Simulation summary

formula  system  functional  remark  initial-state In 1s binding-energy shift (relative to its element's mean in the defect-free film) [eV]  initial-state In 1s binding-energy shift (relative to the same atom without the defect) [eV]
low-density amorphous InGaZnO$_{4}$ (4.75 g/cm³)  In atom (bonded to 5 O; 3.95 Å from the defect) at interstitial H (charge -1; as H on metal; nearest metals In at 1.9 Å, In at 2.1 Å, In at 2.8 Å, In at 2.8 Å and Zn at 2.9 Å)  r²SCAN  not checked against measurements; a learned potential made the glass; the structure isn't a minimum in HSE06; usually not the lowest form at this charge; without the cell's charged background, about 0.2 eV higher per unit of positive charge; with the core hole its sign may differ  -0.20  -0.30